We ran r²SCAN+rVV10 on the band of the rock of NH2 bonded to Hf and Si (one mode per cell) at the reacting site after the step N-HfCl3* + NH3 → N-HfCl2(NH2)* + HCl (earlier: HfCl4 binds at N-H and loses Cl as HCl) on β-Si3N4(0001) with 6.0 NH2 and 6.0 NH per nm² (1.5 nm² cell) (remark: not checked against measurements; the product may have lower forms; less sure, as it couples to atoms that were held) and found that its absolute IR intensity A per cell (E-field perpendicular to the surface) is 19 km/mol.
We ran r²SCAN-D4/SMD//B3LYP-D4 on the aqueous cleavage of the Ga-O bond of Ga(OH)F(H2O)-OGa(OH)2(H2O) (a cluster model of Ga2O3) by H3PO4 (3 further explicit waters, etchant at 1 mol/L, a path on which the metal first binds the new group) (remark: this method missed its lab check; the change with temperature is unreliable; the metal has fewer neighbors than in many solids, so may react far more easily than its film; the metal may hold too few waters; ωB97M-V's barriers on metals are below measured ones; forms with a further bridge, which can be much lower, were left out) and found that its log10 of the per-bond transition state theory rate in s⁻¹ at 80 °C in 1 M etchant is 5.9 and its log10 of the per-bond transition state theory rate in s⁻¹ at 160 °C in 1 M etchant is 7.2.
When the bond scission of adsorbed NH2N that gives NH2* and N* on nickel (111) is calculated with harmonic transition-state theory on r²SCAN+rVV10//rev-vdW-DF2 (remark: the same calculation in rev-vdW-DF2 missed its lab check on barriers), the base-10 logarithm of the forward reaction rate constant in s⁻¹ at 200 °C is 3.9, the base-10 logarithm of the forward reaction rate constant in s⁻¹ at 300 °C is 5.3, the base-10 logarithm of the forward reaction rate constant in s⁻¹ at 400 °C is 6.4 and the base-10 logarithm of the per-site reverse rate constant in s⁻¹ at 300 °C and unit coverages is -2.6.
We ran RPBE//rev-vdW-DF2 on CHCHCO adsorbed on Cu(111) (remark: the same calculation in rev-vdW-DF2 missed its lab check) and found that its E_form (ref. CH4(g), H2O(g), H2(g)) is 6.32 eV.
We ran r2SCAN on an In atom (bonded to 5 O and 1 H; to 6 O without the defect; 2.33 Å from the defect) at an O vacancy holding one H (charge +1; as H on metal; the missing O was bonded to 2 In and 2 Zn; nearest metals Zn at 1.7 Å, In at 2.5 Å, In at 2.7 Å, Zn at 2.8 Å and Ga at 3.1 Å) in amorphous In-Ga-Zn-O (In:Ga:Zn = 5:1:3) (remark: not checked against measurements; a learned potential made the glass; includes a lasting rearrangement of the glass; without the cell's charged background, about 0.2 eV higher per unit of positive charge; with the core hole its sign may differ) and found that its initial-state In 1s binding energy relative to the average for indium in the defect-free film is 0.15 eV and its initial-state contribution to the In 1s binding energy shift, referenced to the same atom with no defect present is 0.10 eV.
We ran HISS on oxygen vacancy near the a-HfO2/a-InGaZn4O7 interface (0.2 Å into the amorphous HfO2 from interface 1, total charge 0, reaction: the O vacancy + H2 → 2 H on its cations) (remark: one path at one site in one model; not checked against measurements) and found that its energy of the reaction-path starting point relative to the neutral site and H2 at infinite separation is 0.52 eV and its EFS − E(site⁰) − E(H2, gas) is -1.23 eV.
We ran RPBE on Ag (fcc) Σ=3 asymmetric tilt boundary, GB planes (11-1)/(-1-15), rotation axis [1-10] (remark: the same calculation in r2SCAN missed its lab check; a lower structure may exist; may depend on the cell's size; the boundary is a wide layer) and found that its grain boundary energy is 0.345 J m⁻².
We ran LAK on r²SCAN geometries on an H atom (of a hydroxyl; nearest O at 1.005 and 1.66 Å; its O has Ga at 1.98 Å (which has 5 O), Ga at 2.10 Å (5 O), In at 2.14 Å (6 O)) at interstitial H (charge +1; as a hydroxyl; nearest metals Ga at 2.5 Å, Ga at 2.6 Å, In at 2.7 Å, In at 2.8 Å and In at 2.9 Å) in a-InGaO (In:Ga = 2:1) (remark: such values missed their lab check, which had only other elements; a learned potential made the glass) and found that its ²H quadrupole coupling constant C_Q is 0.177 MHz and its electric field gradient asymmetry parameter is 0.03.
We ran ωB97M-V//ωB97X-D3(BJ) on the gas-phase dissociative ionization e⁻ + CF3CH=CHF → CHFCHCF2⁺ + F + 2 e⁻ (parent molecule: (E)-1,3,3,3-tetrafluoropropene) and found that its thermodynamic threshold (T = 0 K) is 12.48 eV.
When an isolated pair of neutral Mg and Te atoms (lowest electronic state found, classical scattering by the repulsive part of the potential, by centre-of-mass energy) is calculated with scalar-relativistic CCSD(T) (remark: not checked against measurements), the σm at 100 eV is 3.83 Å², the σm at 300 eV is 2.29 Å² and the σm at 1000 eV is 1.16 Å².
When the aqueous cleavage of the Si-O bond of SiF3-OSi(NH2)3 (a cluster model of silicon oxynitride) by OH⁻ (3 further explicit waters, etchant at 1 mol/L, associative path) is calculated with ωB97M-V/C-PCM//B3LYP-D4 (remark: this method missed its lab check; the change with temperature is unreliable), the log10 of the per-bond transition state theory rate in s⁻¹ at 80 °C in 1 M etchant is 3.8.
When Ca_i in amorphous SiO2 (charge q = +1, EF − E_VBM = Eg/2, mean of the per-cell minimum-energy sites) is calculated with HSE06 on r²SCAN geometries (remark: not checked against measurements; a learned potential made the glass), the solution energy (atomic Ca reference) is -2.72 eV.
We ran PBEsol on rutile-type TiO2 with 1 Ga and 1 Sb substituted on the Ti sublattice per 8-formula-unit cell (lowest-energy config. found, zero-stress cell, s.g. Imm2, ideal-rutile axes a ≤ b, monodomain, const. strain, 0 K) (remark: the same calculation in r2SCAN+rVV10 missed its lab check; a very soft mode makes the permittivity uncertain along one axis; the cell is polar, so this may be a frozen ferroelectric's response; undoped rutile TiO2 comes out much too soft) and found that its mean static relative permittivity is 213, its static εr (E ∥ a) is 228, its static permittivity in the b direction is 228 and its static k value in the c direction is 182.
We ran BEEF-vdW on rescaled rev-vdW-DF2 geometries on Ag in place of one W atom 4.4 Å below the W(110) surface (remark: the same calculation in rev-vdW-DF2 missed its lab check on pure metals) and found that its substitution energy E_sub (Ag on the W site, elemental solid reference states) is 2.60 eV.
We ran LAK on r²SCAN geometries on a Zn atom (bonded to 4 O at 1.86 to 2.15 Å) in amorphous In-Ga-Zn-O (In:Ga:Zn = 1:3:2) (pristine, quenched model 1) (remark: such values missed their lab check; a learned potential made the glass; the sign means little, as η is near 1) and found that its ⁶⁷Zn quadrupolar coupling constant C_Q is 24.9 MHz.
We ran HSE06-D3(BJ)//r²SCAN+rVV10 with a ωB97M-V cluster correction on the etch step (*O)3SiH + HF(g) + H2O(g) → (*O)2SiHF + *OH + H2O(g) (HF breaking the Si-O back bond, with H2O as the proton's relay) on α-cristobalite SiO2(101) with 4.9 single silanols per nm² (1.63 nm² cell) (remark: not checked against measurements; a better way to the gas may need less) and found that its energy required to desorb the volatile reaction product is 0.48 eV.
We ran r²SCAN+rVV10 on a free-standing (101) film of 12 cation layers cut from polar orthorhombic (Pca21) HfO2 (polar axis c, with 3 H2O taken up on each face and 1 × (H⁺ taken off on the positive face and H⁺ added on the negative face) per 36 Å² cell) (remark: not checked against measurements) and found that its cation layer 1–2 spacing change vs. bulk (layer 1 at the positive polar face) is -6.6 %, its cation layer 2–3 spacing change vs. bulk (layer 1 at the positive polar face) is 2.5 %, its cation layer 3–4 spacing change vs. bulk (layer 1 at the positive polar face) is 0.0 %, its cation layer 4–5 spacing change vs. bulk (layer 1 at the positive polar face) is -0.6 %, its cation layer 5–6 spacing change vs. bulk (layer 1 at the positive polar face) is 0.1 % and its cation layer 6–7 spacing change vs. bulk (layer 1 at the positive polar face) is -0.1 %.
When the bond scission of adsorbed Pt(CH3)2 that gives Pt(CH2)(CH3)* and H* on platinum (111) is calculated with RPBE//rev-vdW-DF2 (remark: a stray imaginary mode, so a lower structure may lie near), the activation energy from the adsorbed reactant is 0.78 eV.
When the gas-phase reaction Hf(OMe)3(OtBu) → Hf(OMe)3 + OtBu is calculated with a collision-limit estimate on ωB97M(2)//PBE0-D3(BJ) (remark: not checked against measurements), the upper-bound log10 k(p→∞) at 200 °C, with k in s⁻¹ is -33.8, the upper-bound log10 k(p→∞) at 300 °C, with k in s⁻¹ is -24.1 and the upper-bound log10 k(p→∞) at 400 °C, with k in s⁻¹ is -17.3.
We ran PBEsol on rescaled r²SCAN geometries on the V_Al–S complex in NiAl in Pm-3m (remark: not checked against measurements; the lone vacancy reconstructs, with one Ni atom moved from its own site to a site of Al) and found that its log10 of the vacancy-to-host-atom ratio at which half of the sulfur is trapped at 100 °C is -51.1, its log10 of the vacancy-to-host-atom ratio at which half of the sulfur is trapped at 400 °C is -28.4 and its log10 of the vacancy-to-host-atom ratio at which half of the sulfur is trapped at 800 °C is -17.9.
When a Hf atom (in Cl2HHfO; bonded to O and 2 Cl, and to 3 O of the surface) of the adsorbed product of the step O-HfCl3* + H2O → O-HfCl2(OH)* + HCl (earlier: HfCl4 binds at O-H and loses Cl as HCl) on hydroxylated α-Al2O3(0001), with 15.3 bridging OH per nm² (coverage 0.73 per nm²) is calculated with r²SCAN+rVV10 (remark: the product may have lower forms), the bond distance R(Hf–O) is 1.97 Å, the shortest Hf-Cl bond distance is 2.43 Å, the length of the longest hafnium–chlorine bond is 2.46 Å, the closest Hf–O contact distance to the surface is 1.98 Å, the d_max(Hf–O) to the surface is 2.30 Å and the height relative to the topmost heavy atom of the surface before adsorption is 1.6 Å.
We ran RPBE + defect scattering theory on Re at the Ti position in TiSi2 in Fddd (a < b < c axis setting) (remark: not checked against measurements) and found that its direction-averaged residual resistivity per atomic percent in the dilute limit is 12.2 μΩ cm per at.%.
When an O atom (bonded to 4 In at 2.16 to 2.44 Å) in non-crystalline In2O3 (pristine, quenched model 3) is calculated with LAK on r²SCAN geometries (remark: such values missed their lab check; a learned potential made the glass), the nuclear quadrupole coupling constant C_Q of ¹⁷O is 2.58 MHz.
We ran transition-state theory with Eckart tunneling on ωB97M-V//ωB97X-D3(BJ) on gas-phase CH3OH oxidative addition to the (acac)Rh fragment giving (acac)RhH(CH3O) (acac: acetylacetonate) (remark: this method missed its lab check on rates; a ground state's spin is unsure; needs a change of spin, so may be far slower; may be far slower at low pressure) and found that its log10(k∞/cm³ molecule⁻¹ s⁻¹) at 100 °C on the singlet surface is -15.7, its log10(k∞/cm³ molecule⁻¹ s⁻¹) at 200 °C on the singlet surface is -15.6, its log10(k∞/cm³ molecule⁻¹ s⁻¹) at 300 °C on the singlet surface is -15.5 and its log10(k∞/cm³ molecule⁻¹ s⁻¹) at 400 °C on the singlet surface is -15.5.